Computed values

r2SCAN with half a core hole run on amorphous In-Ga-Zn oxide (In:Ga:Zn = 2:1:1), O atom (neighbours Ga at 1.81 Å (which has 4 O), Zn at 1.93 Å (4 O), In at 2.12 Å (6 O)), defect-free, quenched sample 4, rearranged to a lower form, 1 eV broadening, energy scale calibrated to ZnO's measured peak (remark: not checked against measurements; a learned potential made the glass) finished: height of the only peak in the O K-edge absorption cross-section = 1.13 Mb
r2SCAN+rVV10 on rescaled rev-vdW-DF2 geometries run on one N-for-Si substitution 2.5 Å deep in tetragonal MoSi2(112) with Si termination (remark: the same calculation in rev-vdW-DF2 missed its lab check on pure metals; metastable, as a structure with a displaced host atom lies lower) finished: formation energy of substitutional N at the Si site relative to NH3(g) − 3/2 H2(g) and Si(s) = 2.93 eV, energy change on moving the impurity to this site from an equivalent site 4.4 Å below the surface = -1.24 eV
rev-vdW-DF2 run on Mg in place of one Si atom 0.3 Å below the Ni/Si-terminated NiSi(111) surface, axes b < a < c (remark: this method missed its lab check on pure metals) finished: Mg_Si defect formation energy with chemical potentials from solid Mg and solid Si = -0.11 eV, energy change on moving the impurity to this site from an equivalent site 4.9 Å below the surface = -0.74 eV
ωB97M-V with measured sublimation enthalpies and rev-vdW-DF2's formation energy of the solid run on reaction 7 Al(CH3CH(CH2)CH3)3(g) + Ti(N(CH3)2)4(g) → Al3Ti(s) + 4 Al(CH3CH(CH2)CH3)2(N(CH3)2)(g) + 13/2 CH3CH(CH3)CH3(g) + 13/2 CH3C(CH2)CH3(g) (remark: this method missed its lab check) finished: heat of reaction at 298 K (ΔH) = -1.58 eV
rev-vdW-DF2 run on bare Cu(100), ordered monolayer of the sulfonic acid C18H38O3S (R-SO3H → RSO3* + ½ H2, R = octadecyl), 4.51 molecules per nm², 2 per cell finished: number of gauche dihedrals in the tail chains = 0 per cell, mean number of surface anchoring bonds = 3 per molecule, mean bond length between adsorbate O and surface Cu = 2.11 Å
ωB97M-V//PBE0-D3(BJ) run on gas-phase reaction InCpMe2 → InMe2 + Cp (remark: not checked against measurements) finished: bond dissociation energy at 298 K (as an enthalpy) = 255.8 kJ/mol, reaction Gibbs free energy at 298 K and 1 bar = 198 kJ/mol, reaction Gibbs free energy at 500 K and 1 bar = 159 kJ/mol, reaction Gibbs free energy at 700 K and 1 bar = 120 kJ/mol
DFT (r2SCAN) run on regular Zn–O bond near the interface between amorphous InGaZn4O7 and amorphous Al2O3 on top of it, 0.2 Å into the amorphous Al2O3 from interface 1, total charge 0, reaction: Zn-O + H2 → Zn-H + H-O (remark: one path at one site in one model; only H's modes are counted, with one too many at the saddle; not checked against measurements) finished: ZPE correction to E_a,fwd with ordinary hydrogen (protium) = 0.053 eV, ZPE(TS) − ZPE(initial state), D isotope = 0.038 eV, zero-point correction to the reverse barrier with hydrogen = -0.015 eV, zero-point correction to the reverse barrier with deuterium = -0.011 eV, zero-point energy of the products minus that of the reactants, with hydrogen = 0.068 eV, change in reaction energy due to zero-point energy, deuterated = 0.048 eV
r2SCAN with HSE06 band edges run on diamond cubic silicon, Y at a substitutional site (remark: not converged with the cell's size; a charge may not be stable; less sure for a partly filled d or f shell; this method missed its lab check) finished: trap level E_t − E_v (+1/0) = 0.45 eV, donor ionization energy (+1/0) = 0.69 eV, acceptor ionization energy (0/−1) = 0.66 eV, trap depth E_c − E_t (0/−1) = 0.48 eV
ωB97M(2)//PBE0-D3(BJ) run on gas-phase reaction Ge2H6 + NH3 → GeH3(NH2) + GeH4 (remark: not checked against measurements; the barrier from the reactants' complex may be much higher) finished: Δ‡H (one step, 298 K, from separated reactants) = 185.9 kJ/mol
rev-vdW-DF2 run on Co lattice-matched in-plane to an Pt(100) substrate (remark: the same calculation in r2SCAN+rVV10 missed its lab check on wetting) finished: energy change per atom on transferring metal from its unstrained bulk to monolayer 1 (negative when it wets) = 0.25 eV, ΔE per atom for adding monolayer 2 from unstrained bulk metal = 0.05 eV, ΔE per atom for adding monolayer 3 from unstrained bulk metal = 0.15 eV, change in surface energy on adding the first monolayer, relative to the bulk metal = 0.52 J m⁻², average energy per atom to desorb the whole first monolayer as free atoms = 4.92 eV, energy per atom to bury the first monolayer beneath the top substrate layer = -0.60 eV
transition-state theory on optB88-vdW//r2SCAN+rVV10 run on bare W(110) slab, reaction [C2H3O2]* + AlMe2(OiPr) → Me* + [C2H3O2]AlMe(OiPr)* (AlMe2(OiPr) = isopropoxodimethylaluminium) at a full inhibitor layer of acetic acid (bound by AcOH → C2H3O2* + ½ H2; 7.4 per nm²), less one molecule per cell,, 10 Pa gas pressure, 1.48 nm² cell (remark: not checked against measurements; with estimated vibrations) finished: log10 of the rate constant from the adsorbed state in s⁻¹ at 250 °C = -10.9
DFT (r2SCAN) run on O-for-N substitution in the TaN(001)/a-SiO2/TaN(001) stack (excess O: 4.0 nm⁻²), interface 1, first electrode layer from the oxide, 5 tantalum neighbours, N = 8.0×10¹³ cm⁻² (remark: one site in one model; only its sign was checked against measurements) finished: ΔΦ_e, positive for increasing effective work function = -0.04 eV
ωB97M-V/SMD//B3LYP-D4 with no outer waters run on [B(C2H3O2)(OH)3]− in water, tetrahedral, singlet, ligand bound by 1 carboxyl O; ligand, in any protonation state: acetate finished: HOMO energy = -10.129 eV, orbital energy of the possibly diffuse LUMO = 0.839 eV, continuum solvation energy = -288.7 kJ/mol, μ about the COM = 7.53 D
r2SCAN+rVV10 run on vacuum-separated Hf0.5Zr0.5O2 (001) slab containing 6 cation layers and constructed from the monoclinic structure (space group P21/c), 3 H2O adsorbed on each side of the slab per 27 Å² cell, alternating Hf and Zr cation planes (remark: not checked against measurements; some molecules are loosely bound and turn easily; sensitive to the arrangement of H) finished: average bond length d of H2O with 1 cation neighbor on the higher-vacuum-level side = 2.43 Å, average Bader charge q(H2O) at sites with 1 nearest-neighbour cation on the face of higher vacuum level = -0.02 e
PBEsol on rescaled r2SCAN geometries run on TaN (P-6m2), B trapped at a vacancy of N, B next to 6 Ta, including the vacancy's formation, B taken from B2H6 with release of H2, removed N referred to the pure element (remark: not checked against measurements) finished: energy of solution ΔE_sol (ZPE not included) = 3.12 eV, zero-point-corrected dissolution energy (zero-point term from r²SCAN) = 2.82 eV
DLPNO-CCSD(T)/CBS//B3LYP-D4 plus ωB97M-V/SMD solvation run on reaction of H2O with Si(OH)3(SnH3) in water to give Si(OH)4 and SnH4, un-ionized molecules at 1 M in pure water, without explicit solvation (remark: checked against only a few measurements) finished: G(products) − G(reactants) at 25 °C = -104.4 kJ/mol